Crystal & System & Theory & Remark & Smallest-magnitude ¹¹⁹Sn A-tensor principal component [MHz] & ¹¹⁹Sn hyperfine A-tensor eigenvalue with the second-largest absolute value [MHz] & A(¹¹⁹Sn) principal value (largest in magnitude) [MHz] \\
\hline
cassiterite (SnO2) & Pt incorporated on the Sn sublattice (PtSn), charge +1, spin 1/2, about D2h symmetry, nucleus: Sn with 6 O at 2.06 to 2.07 Å, 4.77 Å from the atom with the most spin, mean of 4 alike & HSE06 & the isotropic part lacks core polarization & 1.69 & 2.56 & 2.67 \\